DFT results

- clean Cu(111), reaction MoO2Cl2 → MoO2Cl* + Cl* at a full inhibitor layer of pyridine (bound by pyridine → C5H4N* + ½ H2; 4.7 per nm²), 1.48 nm² cell: r²SCAN+rVV10 (remark: the inhibitors move aside, over an unknown barrier) Bader partial charge on the reacting Cu atom in the transition-state structure 0.13 e, Bader partial charge on the reacting Mo atom in the transition-state structure 2.23 e, Bader partial charge on the reacting Cl atom in the transition-state structure -0.59 e